scheelite-type holmium orthovanadate by r2SCAN → shear modulus 67 GPa, Young's modulus 177 GPa